Computed values

Compound	Symmetry	Theory	Remark	Formation energy [eV per atom]
Ag4O4PbSr	C2, no. 5	r2SCAN+rVV10	doubtful: it includes the strain energy of another functional's geometry	-0.95